Simulation summary

| Formula | Space group | System | Theory | Remark | Result | observed |
|---|---|---|---|---|---|---|
| KInP | C2/m | - | ensemble Monte Carlo (on r²SCAN's valleys corrected by HSE06) | with couplings borrowed from higher states | drift velocity of electrons at 100 kV/cm 1.09 10⁷ cm/s | - |
| Hf2ZrMoO | P4/mmm | - | PBEsol | - | bulk modulus 175 GPa | - |
| rhombohedral Li₂Mg₂S₃ | R-3m | - | HSE06+D3 | - | computed band gap 4.6 eV | - |
| GaZr2NbO8 | I-42m | - | r2SCAN | - | shear modulus 56 GPa; Young's modulus 155 GPa | - |
| orthorhombic TaMoCN | Pmm2 | spin-orbit: if heavy | the Boltzmann equation for a metal (r²SCAN, scaled by Ziman's formula, with PBEsol's spin-orbit correction) | - | phonon-limited resistivity at 77 K by Ziman's formula in r2SCAN, with any correction for spin-orbit coupling 1.67 μΩ cm | - |
| Sr3CaCo4N4 | Pmmm | - | r2SCAN | - | energy of formation -0.6 eV/atom | - |
| Cu3TeSe2 | Imm2 | (101) surface | PBEsol | - | surface energy 0.3 J/m2 | - |
| tetragonal Ag₂GaAlTe₄ | I-4 | temperature: 600, bands: hse06, carriers: electrons, doping: 19 | r²SCAN's bands fitted to HSE06's (with spin-orbit coupling) | - | band gap of the bands used, in HSE06 with spin-orbit coupling 1.40 eV | - |
| trigonal ScHf₃Be₄Ge₄ | P-3m1 | - | phonons alone in r²SCAN, at 300 K | - | mean free path of electrons at 300 K in r2SCAN 12.6 nm | - |
| tetragonal Li₂O₂ | P4₂/mnm | - | r2SCAN | - | density 1.98 g/cm³; energy above competing phases 46 meV/atom; cohesive energy 3.69 eV/atom | Li2O2 (P63/mmc): density = 2.31 g/cm³ |
| K2Te2 | Pbam | - | r²SCAN+rVV10 | - | density 3.99 g/cm³; energy above competing phases -14 meV/atom; cohesive energy 2.73 eV/atom | - |
| AgMgBeAlTe4 | I-4 | - | HSE06 | - | computed least direct gap 2.86 eV; density 4.84 g/cm³ | - |